Calculated properties

the aqueous oxidation of the Si-Si bond of SiF3-SiH(SiH3)2 (a cluster model of silicon) by peracetic acid, 3 further explicit waters, etchant at 1 mol/L, multistep oxidation; ωB97M-V/C-PCM//B3LYP-D4 (remark: this method missed its lab check; the change with temperature is unreliable); common logarithm of the transition-state theory (TST) rate per bond per second in 1 molar etchant at 80 °C: 1.9
P–O bond rupture on acid hydrolysis of PH(O)(OCH2CH3)-OCH2CH3 with H3O⁺ in aqueous medium, explicit solvation by 3 further H2O, 1 mol dm⁻³ etchant, by an associative mechanism; PBE0-D3(BJ)/SMD//B3LYP-D4 (remark: this method missed its lab check; probably too high, as the hydronium must stay beside the bond); common logarithm of the transition-state theory (TST) rate per bond per second in 1 molar etchant at 25 °C: -8.1
Si-N bond cleavage in Si(OH)2F-NHSiH3 (silicon nitride cluster model) by HO2⁻ in water, O-O bond of HO2⁻ retained, explicit solvation by 3 further H2O, 1 mol dm⁻³ etchant, by an associative mechanism; DLPNO-CCSD(T)/CBS//B3LYP-D4 plus ωB97M-V/SMD solvation (remark: this method missed its lab check; the change with temperature is unreliable; ωB97M-V's Si-N barriers are far below those from measured etch rates); common logarithm of the transition-state theory (TST) rate per bond per second in 1 molar etchant at 80 °C: 6.6
HF2⁻-induced splitting of Ge(OGeH3)2(OH)-OGeH3 (GeO2 model cluster) at its Ge–O bond under aqueous conditions, explicit solvation by 3 further H2O, 1 mol dm⁻³ etchant, by an associative mechanism; r2SCAN-D4/SMD//B3LYP-D4 (remark: this method missed its lab check; the change with temperature is unreliable); common logarithm of the transition-state theory (TST) rate per bond per second in 1 molar etchant at 80 °C: 6.4
Si–Si bond oxidation in Si(OH)3-SiH2SiH3 (Si cluster model) by aqueous HO2⁻, 3 extra explicit H2O, [etchant] = 1 M, multistep oxidation pathway; LC-ωPBE-D3(BJ)/SMD//B3LYP-D4 (remark: this method missed its lab check; the change with temperature is unreliable); common logarithm of the transition-state theory (TST) rate per bond per second in 1 molar etchant at 80 °C: 3.3
aqueous cleavage of the Si-H bond of Si(OSiH3)2(SiH3)-H (a cluster model of silicon's native oxide) by acid hydrolysis with H3O⁺, explicit solvation by 3 extra waters, 1 molar etchant, direct channel, not via an adduct; LC-ωPBE-D3(BJ)/SMD//B3LYP-D4 (remark: this method missed its lab check; the change with temperature is unreliable; probably too high, as the hydronium must stay beside the bond); common logarithm of the transition-state theory (TST) rate per bond per second in 1 molar etchant at 80 °C: -6.8; common logarithm of the transition-state theory (TST) rate per bond per second in 1 molar etchant at 160 °C: -4.9
etch reaction in which HCl in water breaks the Zn-O bond of Zn(OH)(H2O)2-OIn(OH)2(H2O) (a cluster mimicking IGZO, ITO or another oxide of In, Ga, Zn or Sn), microsolvated by 3 additional H2O, c(preassociated etchant) = 1 mol/L, entering ligand first adds to the metal center; ωB97M-V/C-PCM//B3LYP-D4 (remark: this method missed its lab check; the change with temperature is unreliable; the metal has fewer neighbors than in many solids, so may react far more easily than its film; the metal may hold too few waters; ωB97M-V's barriers on metals are below measured ones; forms with a further bridge, which can be much lower, were left out); log10 of the reaction rate per bond in 1/s from the Eyring equation at 80 °C with the preassociated etchant complex at 1 M: 6.9
the aqueous cleavage of the Al-N bond of Al(OH)2(H2O)-NHAl(OH)2(H2O) (a cluster model of AlN) by HCl, 3 further explicit waters, etchant at 1 mol/L, its parts already together, direct path with no adduct; PBE0-D3(BJ)/SMD//B3LYP-D4 (remark: this method missed its lab check; the change with temperature is unreliable; the metal has fewer neighbors than in many solids, so may react far more easily than its film; the metal may hold too few waters; ωB97M-V's barriers on metals are below measured ones; forms with a further bridge, which can be much lower, were left out); log10 of the reaction rate per bond in 1/s from the Eyring equation at 80 °C with the preassociated etchant complex at 1 M: 4.2
the aqueous cleavage of the Si-O bond of Si(OSiH3)(OH)2-OSiH3 (a cluster model of SiO2) by water, 2 further explicit waters, in pure water, associative path; r2SCAN-D4/SMD//B3LYP-D4 (remark: this method missed its lab check; the change with temperature is unreliable); per-bond log10 TST rate (rate in s⁻¹) in water alone at T = 80 °C: 0.0; per-bond log10 TST rate (rate in s⁻¹) in water alone at T = 160 °C: 0.5
H2F3⁻-induced splitting of Si(OH)F2-OSi(OH)3 (SiO2 model cluster) at its Si–O bond under aqueous conditions, explicit solvation by 3 further H2O, 1 mol dm⁻³ etchant, by an associative mechanism; ωB97M-V/C-PCM//B3LYP-D4 (remark: this method missed its lab check; the change with temperature is unreliable); common logarithm of the transition-state theory (TST) rate per bond per second in 1 molar etchant at 80 °C: 7.3
Si–O bond breaking by HF2⁻ in aqueous solution for Si(CF3)(OH)2–OSiH3, a cluster model of a low-k dielectric film or silane monolayer, explicit solvation by 3 further H2O, 1 mol dm⁻³ etchant, by an associative mechanism; LC-ωPBE-D3(BJ)/SMD//B3LYP-D4 (remark: this method missed its lab check; the change with temperature is unreliable); common logarithm of the transition-state theory (TST) rate per bond per second in 1 molar etchant at 80 °C: 7.5
aqueous-phase H2O2 oxidation of the Si-Si bond in a Si(OH)3-Si(SiH3)(GeH3)2 cluster representing SiGe, 3 extra explicit H2O, [etchant] = 1 M, multistep oxidation pathway; LC-ωPBE-D3(BJ)/SMD//B3LYP-D4 (remark: this method missed its lab check; the change with temperature is unreliable); common logarithm of the transition-state theory (TST) rate per bond per second in 1 molar etchant at 80 °C: -6.2
the aqueous oxidation of the Si-Ge bond of SiH2(GeH3)-GeH3 (a cluster model of SiGe) by H2O2, 4 further explicit waters, etchant at 1 mol/L, one-step oxidation; LC-ωPBE-D3(BJ)/SMD//B3LYP-D4 (remark: this method missed its lab check; the change with temperature is unreliable; ωB97M-V's barriers for Ge and SiGe are far above those from measured etch rates); common logarithm of the transition-state theory (TST) rate per bond per second in 1 molar etchant at 80 °C: -10.4
the aqueous cleavage of the Ge-Si bond of GeH(SiH3)2-SiH3 (a cluster model of SiGe) by HF with H3O⁺, 3 further explicit waters, etchant at 1 mol/L, its parts already together, dissociative path; PBE0-D3(BJ)/SMD//B3LYP-D4 (remark: this method missed its lab check; the change with temperature is unreliable; ωB97M-V's barriers for Ge and SiGe are far above those from measured etch rates); log10 of the reaction rate per bond in 1/s from the Eyring equation at 80 °C with the preassociated etchant complex at 1 M: -16.2
Si–Si bond oxidation by H2SO5 in water at a Si(OH)F-Si edge site of the H-capped Si10 cage cluster modeling Si(100), 1 mol dm⁻³ preassociated etchant, 3 further water molecules treated explicitly, oxidation in more than one elementary step; r2SCAN-D4/SMD//B3LYP-D4 (remark: this method missed its lab check; the change with temperature is unreliable; a lower path may exist); log10 of the reaction rate per bond in 1/s from the Eyring equation at 80 °C with the preassociated etchant complex at 1 M: 3.1; log10 of the reaction rate per bond in 1/s from the Eyring equation at 130 °C with the preassociated etchant complex at 1 M: 3.0
the aqueous cleavage of the Si-Br bond of Si(SiH3)3-Br (a cluster model of silicon after a halogen's etch) by OH⁻, 6 further explicit waters, etchant at 1 mol/L, direct path with no adduct; PBE0-D3(BJ)/SMD//B3LYP-D4 (remark: this method missed its lab check; the change with temperature is unreliable; rough, as its top isn't a saddle); common logarithm of the transition-state theory (TST) rate per bond per second in 1 molar etchant at 80 °C: 6.5
oxidation of Ge(OH)F2–SiH3 (SiGe model cluster) at the Ge–Si bond by CH3COOOH(aq), 3 extra explicit H2O, [etchant] = 1 M, multistep oxidation pathway; LC-ωPBE-D3(BJ)/SMD//B3LYP-D4 (remark: this method missed its lab check; the change with temperature is unreliable; B3LYP-D4 and ωB97M-V disagree, so the saddle may be misplaced; ωB97M-V's barriers for Ge and SiGe are far above those from measured etch rates); common logarithm of the transition-state theory (TST) rate per bond per second in 1 molar etchant at 80 °C: 1.2
the aqueous cleavage of the Si-O bond of Si(OH)F2-OSiH3 (a cluster model of SiO2) by OH⁻, 2 further explicit waters, etchant at 1 mol/L, associative path; ωB97M-V/C-PCM//B3LYP-D4 (remark: this method missed its lab check; the change with temperature is unreliable); common logarithm of the transition-state theory (TST) rate per bond per second in 1 molar etchant at 80 °C: 4.9
the aqueous cleavage of the Si-N bond of Si(NHSiH3)2F-NHSiH3 (a cluster model of silicon nitride) by HF with H3PO4, 3 further explicit waters, etchant at 1 mol/L, its parts already together, associative path; PBE0-D3(BJ)/SMD//B3LYP-D4 (remark: this method missed its lab check; the change with temperature is unreliable; another of the molecules may react from a side branch more easily; rough, as its top isn't a saddle; ωB97M-V's Si-N barriers are far below those from measured etch rates); log10 of the reaction rate per bond in 1/s from the Eyring equation at 80 °C with the preassociated etchant complex at 1 M: 5.4
the aqueous cleavage of the Ge-Ge bond of Ge(GeH3)3-GeH3 (a cluster model of germanium) by acid hydrolysis with H3O⁺, 3 further explicit waters, etchant at 1 mol/L, direct path with no adduct; r2SCAN-D4/SMD//B3LYP-D4 (remark: this method missed its lab check; the change with temperature is unreliable; ωB97M-V's barriers for Ge and SiGe are far above those from measured etch rates); common logarithm of the transition-state theory (TST) rate per bond per second in 1 molar etchant at 80 °C: -15.8; common logarithm of the transition-state theory (TST) rate per bond per second in 1 molar etchant at 160 °C: -12.1
aqueous acid attack by H3O⁺ on cluster-modeled low-k organosilicate (Si(CH3)(OH)2-CH3) with hydrolytic Si-C bond rupture, 1 M etchant, +3 explicit H2O, dissociative route; PBE0-D3(BJ)/SMD//B3LYP-D4 (remark: this method missed its lab check; the change with temperature is unreliable; probably too high, as the hydronium must stay beside the bond); common logarithm of the transition-state theory (TST) rate per bond per second in 1 molar etchant at 80 °C: -11.4; common logarithm of the transition-state theory (TST) rate per bond per second in 1 molar etchant at 160 °C: -8.7
the aqueous cleavage of the Si-H bond of SiH-H on an edge of a ten-atom cage cut from silicon and capped with H, as on a (100) face (a cluster model of silicon) by acid hydrolysis with H3O⁺, 3 further explicit waters, etchant at 1 mol/L, direct path with no adduct; r2SCAN-D4/SMD//B3LYP-D4 (remark: this method missed its lab check; the change with temperature is unreliable; probably too high, as the hydronium must stay beside the bond); common logarithm of the transition-state theory (TST) rate per bond per second in 1 molar etchant at 80 °C: -7.3; common logarithm of the transition-state theory (TST) rate per bond per second in 1 molar etchant at 160 °C: -5.4
reaction of HF with H3O⁺ in water that breaks the Si-O bond of Si(C2H5)(CH3)2-OSiH3 (cluster model of a silylated oxide or low-k film), 3 more waters included explicitly, 1 mol dm⁻³ etchant with its components already associated, proceeds directly with no adduct; r2SCAN-D4/SMD//B3LYP-D4 (remark: this method missed its lab check; the change with temperature is unreliable); log10 of the reaction rate per bond in 1/s from the Eyring equation at 80 °C with the preassociated etchant complex at 1 M: -1.4
breaking of the Zr-O bond by HCl(aq) in zirconium silicate modeled as the cluster ZrF3-OSi(OH)3, microsolvated by 3 additional H2O, c(preassociated etchant) = 1 mol/L, entering ligand first adds to the metal center; r2SCAN-D4/SMD//B3LYP-D4 (remark: this method missed its lab check; the change with temperature is unreliable; the metal has fewer neighbors than in many solids, so may react far more easily than its film; the metal may hold too few waters; ωB97M-V's barriers on metals are below measured ones; forms with a further bridge, which can be much lower, were left out); log10 of the reaction rate per bond in 1/s from the Eyring equation at 80 °C with the preassociated etchant complex at 1 M: 6.6